Compound & System & Functional & Remark & Adsorption energy for molecular (undissociated) adsorption, negative if favourable [eV] \\
\hline
amorphous SiO2 with 4.1 OH per nm² & MoO2Cl2 adsorbed on a full inhibitor layer of benzoic acid (bound by PhCOOH + OH* → C7H5O2* + H2O; 3.4 per nm²), less one molecule per cell,, 1.45 nm² cell & optB88-vdW//r2SCAN+rVV10 & not checked against measurements; one patch of a glass that a learned potential made; the slab has a lower form & -1.06 \\
bare TiN(100) & tricarbonyl(cycloheptatriene)molybdenum adsorbed on a full inhibitor layer of ethanol (bound by EtOH → C2H5O* + ½ H2; 6.7 per nm²), less one molecule per cell,, 1.78 nm² cell & r2SCAN+rVV10 & not checked against measurements & -0.67 \\
bare Cu(111) surface & bis(diethylamino)silane adsorbed on a full inhibitor layer of aniline (bound by aniline → C6H6N* + ½ H2; 5.4 per nm²), less one molecule per cell,, 1.48 nm² cell & rev-vdW-DF2//r2SCAN+rVV10 & not checked against measurements & -0.54 \\
amorphous HfO$_{2}$ with 6.7×10¹⁴ OH/cm² & tetrakis(dimethylamido)hafnium adsorbed on a full inhibitor layer of isopropanol (bound by iPrOH + OH* → C3H7O* + H2O; 5.0 per nm²), less one molecule per cell,, 1.19 nm² cell & HSE06-D3(BJ)//r2SCAN+rVV10 & not checked against measurements; one patch of a glass that a learned potential made & -0.75 \\
bare W(110) surface & WF6 adsorbed on a full inhibitor layer of butanethiol (bound by BuSH → C4H9S* + ½ H2; 6.1 per nm²), less one molecule per cell,, 1.48 nm² cell & optB88-vdW//r2SCAN+rVV10 & not checked against measurements; the inhibitors move aside, over an unknown barrier; the reference layer relaxed to a lower form & -1.75 \\
bare Ru(0001) & bis(ethylcyclopentadienyl)ruthenium adsorbed on a full inhibitor layer of butyl(dimethylamino)dimethylsilane (bound by SiMe2(nBu)(NMe2) → SiC8H20N* + ½ H2; 1.9 per nm²), 1.57 nm² cell & r2SCAN+rVV10 & not checked against measurements & -0.79 \\
amorphous WO$_{3}$ with an OH density of 4.1 nm⁻², as a model of native W oxide & tricarbonyl(1,3-cyclohexadiene)ruthenium adsorbed, 1.46 nm² cell & optB88-vdW//r2SCAN+rVV10 & not checked against measurements; one patch of a glass that a learned potential made & -0.90 \\
a-Si$_{3}$N$_{4}$ with 4.3 NH$_{2}$/nm² and 4.3 NH/nm² & HfCl4 adsorbed on a full inhibitor layer of phenol (bound by phenol → C6H5O* + H*; 1.7 per nm²), 1.16 nm² cell & ωB97M-V//r2SCAN+rVV10 & not checked against measurements; one patch of a glass that a learned potential made; the slab has a lower form & -2.10 \\
bare Mo(110) surface & (tert-butylimido)tris(dimethylamido)tantalum adsorbed on a full inhibitor layer of aniline (bound by aniline → C6H6N* + ½ H2; 2.6 per nm²), 1.54 nm² cell & rev-vdW-DF2//r2SCAN+rVV10 & not checked against measurements & -0.81 \\
GaN(0001) slab in which three of every four top gallium atoms carry OH and the fourth carries H$_{2}$O & tetrakis(dimethylamido)hafnium adsorbed, 1.05 nm² cell & optB88-vdW//r2SCAN+rVV10 & not checked against measurements; a lower, reacted state exists; the polar slab has an unscreened field; the slab has a lower form & -1.16 \\
hexagonal-phase La$_{2}$O$_{3}$(0001) hydroxylated to 10.0 OH groups/nm² & bis(ethylcyclopentadienyl)ruthenium adsorbed on a full inhibitor layer of butanethiol (bound by BuSH + OH* → C4H9S* + H2O; 5.8 per nm²), less one molecule per cell,, 1.20 nm² cell & rev-vdW-DF2//r2SCAN+rVV10 & not checked against measurements; the slab has a lower form; the surface has many forms, and lower ones may exist & -0.73 \\
amorphous MoO$_{3}$ with 4.1 OH/nm² (model of the native oxide on Mo) & bis(ethylcyclopentadienyl)ruthenium adsorbed on a full inhibitor layer of acetic acid (bound by AcOH + OH* → C2H3O2* + H2O; 4.1 per nm²), 1.46 nm² cell & HSE06-D3(BJ)//r2SCAN+rVV10 & not checked against measurements; a structure isn't fully relaxed; its electronic state is in doubt; one patch of a glass that a learned potential made; the reference layer relaxed to a lower form & -0.75 \\